Crystal & Space group & System & Method & Remark & Result \\
\hline
GaAl$_{3}$In$_{2}$As$_{4}$P$_{2}$ & Cm & P = 3 GPa & HSE06 & - & lowest optical phonon at the zone centre (negative if imaginary) 38.75 cm⁻¹ \\
Hf2MoN3 & Immm & - & HSE03+SOC & - & volume 11.1 Å³ per atom \\
PbZnPAs & R3m & - & LDA & - & lowest optical phonon at the zone centre (negative if imaginary) 46.34 cm⁻¹ \\
PbPdF$_{6}$ & R-3 & - & evGW0@r2SCAN & - & theoretical smallest direct gap 5.293 eV \\
IrBaGeO$_{6}$ & P312 & - & LDA & not the ground state & theoretical band gap 0.00 eV \\
InSb$_{2}$O$_{4}$Br & P4/mmm & - & r2SCANh & - & theoretical smallest direct gap 2.634 eV \\
germanium monoxide & Imm2 & P = 4 GPa & optPBE-vdW & - & lowest optical phonon at the zone centre (negative if imaginary) 121.1 cm⁻¹ \\
CoCuP & F-43m & - & rev-vdW-DF2 & - & density of states within about 0.2 eV of the Fermi level 0.820 states/eV per atom; mean Fermi velocity 4.436 10⁵ m/s \\